Crystal  Space group  System  Theory  Remark  Relative energy taking the Pm atomic ordering with 50% unlike-species pairs as zero [meV/atom]
ordered Ga<sub>0.375</sub>Al<sub>0.625</sub>N  P1, #1  P1 ordered phase, 58% dissimilar pairs  DFT-LDA  doubtful: it includes the strain energy of another functional's geometry  -3.808